* Al$_{5}$As$_{3}$PSb (space group R3m, no. 160), (11$\bar{2}$0) face, 6.1 Å slab: DFT (LDA) VBM depth below vacuum 5.23 eV
* MgN$_{2}$Zr (space group R$\bar{3}$m, no. 166), (11$\bar{2}$0) face, 8.0 Å slab: DFT-PBE VBM depth below vacuum 3.78 eV